DFT results

At the HISS level, the (101) surface of Mg5Y (P4/mmm) (16.7 Å film) shows a calculated band gap of 0.00 eV. At the WC level, NaIBr3 (P-1) (remark: doubtful) shows a mean electron mass of 1.74 m_e.